pristine Ru(0001), tricarbonyl(trimethylenemethane)ruthenium adsorbed on a full inhibitor layer of 1,2,4-triazole (bound by triazole → C2H3N3*; 3.8 per nm²), less one molecule per cell,, cell footprint 1.57 nm², gas pressure set to 10 Pa by transition-state theory on rev-vdW-DF2//r2SCAN+rVV10 (remark: not checked against measurements; it binds more strongly between the inhibitors; with estimated vibrations) => log10(θ) at adsorption-desorption equilibrium for the intact molecule, 250 °C, reactions ignored -8.1
MoCl5 adsorbed on Si(111), with one CH3 on each top Si atom, coverage 0.87 per nm², intact by r2SCAN+rVV10 (remark: the gap nearly closes, so it's sensitive to the cell and method) => Q_Bader(adsorbate), net -0.46 e, shift in the local vacuum level above the surface upon adsorption 1.79 eV, absolute Hirshfeld spin moment of the adsorbate 1.50 μB
clean copper (111) surface, ordered monolayer of the thiol C12H10S (R-SH → RS* + ½ H2, R = biphenyl-4-yl), molecules packed at 3.64 per nm², 1 to a cell by BEEF-vdW on rev-vdW-DF2 geometries (remark: not checked against measurements; without the metal adatoms that real thiolates bind) => ΔE_rxn per molecule (vs uncoated surface + gas, negative if favourable) -1.19 eV
a-HfO2 with an OH site density of 6.7 sites/nm², reaction Si(nBu)(OH)3 → Si(nBu)(OH)2* + OH* (Si(nBu)(OH)3 = butyltrihydroxysilane), cell footprint 1.19 nm², gas pressure set to 10 Pa by transition-state theory on ωB97M-V//r2SCAN+rVV10 (remark: r2SCAN+rVV10 missed its lab check on sticking probabilities; one patch of a glass that a learned potential made; other bonds change too; with estimated vibrations) => log10 of the first-order rate constant for reaction of the adsorbed species, in s⁻¹, at 250 °C 5.8
amorphous InGaZnO4 of low density (5.24 g/cm³), O atom (bonded to 1 In and 3 Zn; 3.82 Å from the defect) at interstitial H (charge -1; as H on metal; nearest metals Ga at 1.6 Å, Zn at 2.4 Å, Zn at 2.4 Å, Zn at 2.8 Å and In at 3.0 Å) by r2SCAN (remark: such values missed their lab check; a learned potential made the glass; usually not the lowest form at this charge) => ¹⁷O QCC (C_Q) 1.38 MHz, EFG tensor asymmetry 0.39
PH2(ads) → PH(ads) + H(ads) on IrAl(110) with mixed Al/Ir termination by rev-vdW-DF2 (remark: this method missed its lab check; the saddle is mainly another motion than the bond's breaking) => activation barrier relative to the adsorbed reactant 0.71 eV
amorphous SiO2 with 4.1 OH per nm², reaction O-H* + O-Hf(MeCp)2(OMe)* → (O)2Hf(MeCp)2* + MeOH (later ligand exchange; following O-H* + Hf(MeCp)2Me(OMe) → O-Hf(MeCp)2(OMe)* + CH4; the grafted Hf is bonded to one O of the surface), 1.45 nm² cell by r2SCAN+rVV10 (remark: one patch of a glass that a learned potential made) => zero-point energy correction to the activation energy -0.10 eV, ΔZPE of reaction (to separated products) -0.06 eV
HfCp2Me2 adsorbed on β-Si3N4(0001) with 6.0 F and 6.0 NH per nm², coverage 0.67 per nm², reacted: split into HfC11H13F (with F from the surface, unbound) and CH3 (on Si), 1 Hf-C bond opened by HSE06-D3//r2SCAN+rVV10 (remark: not checked against measurements; other products may be lower) => energy of reactive adsorption from the gas phase, negative for exothermic adsorption -1.61 eV
one Sc atom on free-standing monolayer h-BN with a 21.8° tilt boundary of pentagons and heptagons, with B-B bonds by r2SCAN+rVV10 (remark: this method missed its lab check) => E_bind at the most favourable binding site, free-atom reference, positive when bound 1.60 eV, ΔETS for atom permeation, referenced to the gas-phase atom 1.70 eV, adsorption energy at the most stable site relative to bulk Sc, negative if more stable than the bulk 2.60 eV, transition-state energy of through-layer migration, bulk scandium as reference 5.90 eV, energy at the most stable site relative to an adatom on the pristine sheet -0.95 eV, transition-state energy for passing through the sheet, relative to an adatom on the pristine sheet 2.35 eV
In2O3 in the amorphous phase, interstitial H (charge -1) by r2SCAN (remark: not checked against measurements; a learned potential made the glass; without the cell's charged background, about 0.2 eV higher per unit of positive charge; with the core hole its sign may differ; some sites include a lasting rearrangement of the glass; most sites probably have a lower form) => initial-state O 1s core-level shift (CLS) in binding energy versus the same atoms in the pristine host, averaged first over O within a 4 Å radius of the defect and then over 16 defect sites -0.08 eV, ΔBE(O 1s) (initial state, with defect minus without for the same atoms, mean over O at r ≤ 4 Å from the defect, min over 16 sites) -0.20 eV, initial-state chemical shift of the O 1s binding energy (average for neighbouring O atoms up to 4 Å from the defect, relative to their own defect-free values, upper end of the range over 16 sites) 0.02 eV
amorphous mixed oxide of indium, gallium and zinc in the atomic proportions 3:1:2, Zn atom (bonded to 4 O at 1.90 to 2.02 Å), melt-quench model no. 2, without defects by r2SCAN with semicore states (remark: such values missed their lab check; a learned potential made the glass; the sign means little, as η is near 1) => ⁶⁷Zn quadrupolar coupling constant C_Q 15.5 MHz
gas-phase reaction Ge(OMe)4 + NH3 → Ge(NH2)(OMe)3 + MeOH by transition-state theory on ωB97M(2)//PBE0-D3(BJ) (remark: not checked against measurements; the barrier from the reactants' complex may be much higher) => log10 of the effective first-order rate constant in s⁻¹ for 100 Pa of coreactant at 200 °C -6.3, log10 of the effective first-order rate constant in s⁻¹ for 100 Pa of coreactant at 300 °C -4.8, log10 of the effective first-order rate constant in s⁻¹ for 100 Pa of coreactant at 400 °C -3.7